{"formula": "substrate-free HfO2 film 3 cation layers thick, cut parallel to the (112) plane of the tetragonal P42/nmc crystal", "case": "indices based on a 3.6 × 3.6 × 5.2 Å unit cell, bare surfaces, symmetry preserved", "xc": "HSE06 on r2SCAN+rVV10 geometries", "remark": "not checked against measurements; keeps its phase only while its symmetry is held; the k-mesh can miss a band edge", "mean ionization potential (IP) of the top and bottom surfaces [eV]": 6.68, "χ (mean of both faces) [eV]": 1.81, "calculated E_gap (counting any surface states) [eV]": 4.87}
{"formula": "a free-standing (011) film of 8 cation layers cut from polar orthorhombic (Pca21) ZrO2", "case": "polar axis c, with 3 H2O taken up on each face per 38 Å² cell", "xc": "one-shot HSE06 on r2SCAN+rVV10 orbitals and geometries", "remark": "not checked against measurements; sensitive to the arrangement of H; the k-mesh can miss a band edge", "ionization potential (IP) on the positive-polarization side [eV]": 5.73, "ionization potential of the negatively polarized surface [eV]": 7.79, "electron affinity of the positive polar surface [eV]": 1.48, "P− surface electron affinity [eV]": 3.54, "calculated E_gap (counting any surface states) [eV]": 4.25}